## amorphous InGaZnO4, Ga atom (bonded to 4 O at 1.84 to 1.95 Å), defect-free, quenched sample 1
r2SCAN with semicore states results
remark: such values missed their lab check; a learned potential made the glass
⁷¹Ga QCC (C_Q): 20.1 MHz